Simulation summary

With RPBE, we obtain for an intact Si–O bond near the interface between HfO2 and Si(001) (0.1 Å into the Si from interface 2, the lower (001) face of Si against HfO2, total charge 0, reaction: Si-O + H2 → Si-H + H-O) (remark: one path at one site in one model; the products have a lower arrangement; not checked against measurements) a ΔEFS vs. neutral site + H2(g) of 2.24 eV.
Calculations on near-interface oxygen vacancy in a-ZrO2/a-Al2O3 (0.6 Å into the amorphous ZrO2 from interface 1, total charge 0, reaction: the O vacancy + H2 → 2 H on its cations) with hybrid DFT (HSE06) (remark: one path at one site in one model; the H2 is bound to the site; an end point may not be fully relaxed; not checked against measurements) yield a ΔEFS vs. neutral site + H2(g) of -0.61 eV.
With r2SCAN+rVV10, we obtain for a regular Si-O bond near the interface of an amorphous SiO2 film on β-Ga2O3(-201) (1.7 Å into the amorphous SiO2 from interface 1, total charge 0, reaction: Si-O + H2 → Si-H + H-O) (remark: one path at one site in one model; the bonds that change differ from those named; an end point may not be fully relaxed; not checked against measurements) a ΔEFS vs. neutral site + H2(g) of 0.16 eV.
Calculations on an O vacancy near the interface of orthorhombic HfO2(100) on amorphous SiO2 (1.8 Å into the orthorhombic HfO2 from interface 1, total charge 0, reaction: the O vacancy + H2 → 2 H on its cations) with DFT (r2SCAN) (remark: one path at one site in one model; an end point may not be fully relaxed; the path dips below its end; not checked against measurements) yield a ΔEFS vs. neutral site + H2(g) of -1.13 eV.
Calculations on an O vacancy near the interface of orthorhombic Hf0.5Zr0.5O2(100) on amorphous Al2O3 (5.1 Å into the amorphous Al2O3 from interface 1, total charge 0, reaction: the O vacancy + H2 → 2 H on its cations) with DFT (r2SCAN) (remark: one path at one site in one model; may include a change elsewhere in the stack; not checked against measurements) yield a ΔEFS vs. neutral site + H2(g) of -1.16 eV.